Calculated properties

Task: estimate the DFT (r2SCAN) result for Br on O's site in monoclinic HfO2 (P21/c) (on the O site with 3 Hf neighbours at a mean 2.08 Å, net spin 0 μB at charge +5 and 1 μB at charge +4) (remark: it has rearranged away from the named sites; one charge is never the lowest (negative U); an unsure charge correction; one charge would lose its carrier to a band).
Answer: mass-weighted displacement ΔQ between the charge states (+5/+4) 3.63 amu^½ Å and largest displacement of an atom between the charge states (+5/+4) 0.43 Å

Q: What does DFT (r2SCAN) give for an arsenic-for-silicon substitution in β-trisilicon tetranitride (net spin 1 μB at charge -2 and 0 μB at charge -3) (remark: it has rearranged away from the named sites; one charge is never the lowest (negative U))?
A: The mass-weighted displacement ΔQ between the charge states (-2/-3) is 2.69 amu^½ Å and the largest displacement of an atom between the charge states (-2/-3) is 0.26 Å.

Task: estimate the HISS result for a monovacancy adjacent to interstitial fluorine in Si (elemental silicon) (net spin 1 μB at charge 0 and 2 μB at charge -1) (remark: the spin is unsure).
Answer: mass-weighted displacement ΔQ between the charge states (0/-1) 3.99 amu^½ Å and largest displacement of an atom between the charge states (0/-1) 0.38 Å

Task: estimate the HISS result for a palladium-for-silicon substitution in low quartz (silicon(IV) oxide) (net spin 0 μB at charge -2 and 1 μB at charge -3) (remark: an unsure charge correction; a lower state was found).
Answer: mass-weighted displacement ΔQ between the charge states (-2/-3) 10.12 amu^½ Å and largest displacement of an atom between the charge states (-2/-3) 1.10 Å